Calculated properties

* Sc5P3 in P63/mcm: DFT-r2SCAN unscreened plasma energy of the conduction electrons 2.48 eV, minimum Drude plasma frequency over polarization directions 2.08 eV, lowest plasmon energy ħω_pl 17.32 eV, solar absorptivity of the opaque material 53 %, light transmittance τ_v of a 10 nm layer 45 %, hyperbolic bandwidth 0.00 eV
* YCuAg in C2/m: DFT-r2SCAN unscreened plasma energy of the conduction electrons 4.29 eV, minimum Drude plasma frequency over polarization directions 3.43 eV, lowest plasmon energy ħω_pl 10.81 eV, −ε′/ε″ (633 nm) 0.55, solar absorptivity of the opaque material 38 %, light transmittance τ_v of a 10 nm layer 36 %